| Crystal | Symmetry | Case | Theory | Remark | Result |
|---|---|---|---|---|---|
| InSnCrF6 | P3 | sheet, 1 layer | LDA+U | doubtful | electron affinity 5.06 eV |
| Cu2Sn | P4/nmm, #129 | As at the Sn position (AsSn), 1 in every 8 substituted | r2SCAN meta-GGA | - | lattice constant a 3.893 Å; cell parameter along the c axis 6.144 Å; average distance from the dopant site to its 9 nearest neighbors 2.644 Å; atomic volume change ΔΩ/Ω_0 -1.092 % |
| Rb2KTa2NbO9 | P3m1, #156 | - | MACE-MPA-0 (machine-learned potential) | - | Debye temperature Θ_D from the average sound velocity 323.2 K |
| Ca2Sb2O7 | Fd-3m, #227 | neutral missing Ca atom (VCa), periodic cell with 44 atoms | r2SCAN meta-GGA | - | M_tot per cell 2 μB; maximum local spin moment 0.874 μB |
| Au9Ga2Bi | P6/mmm, #191 | Zn at the Ga position (ZnGa), 1 in every 6 substituted | vdW-DF3-opt2 | doubtful: it includes the strain energy of another functional's geometry | energy of substitution -0.04 eV |
| Ac2SiBr2 | - | free-standing 2D crystal | r2SCAN meta-GGA | - | lattice constant a 4.617 Å; height difference Δz between the highest and lowest atoms 7.120 Å |
| Ti5VGa6 | Immm, #71 | - | DFT (PBEsol) | - | mean density of states in a window of roughly ±0.4 eV centred on E_F 0.688 states/eV per atom |
| In4GaP5 (100) surface | I-4, #82 | film 9.1 angstroms in thickness | HSE03 | - | electron affinity 3.25 eV |
| Mg2AuAg | - | film, in (110) orientation,, thickness ≈ 9 Å | HSE06 hybrid DFT | doubtful | E_vac − E_F 3.98 eV |
| GdNiO3 | R-3c, #167 | Ti at the Gd position (TiGd), 1 in every 8 substituted | HSE06 hybrid DFT | doubtful: it includes the strain energy of another functional's geometry | energy of substitution 0.52 eV |
| K2PdF4 | P4/mmm, #123 | O at the F position (OF), 1 in every 16 substituted | mBEEF | doubtful: it includes the strain energy of another functional's geometry | energy of substitution 2.61 eV |
| GeI2 | P6_3mc, #186 | Au at the Ge position (AuGe), 1 in every 8 substituted | HSE06 hybrid DFT | doubtful: it includes the strain energy of another functional's geometry | energy of substitution 1.27 eV |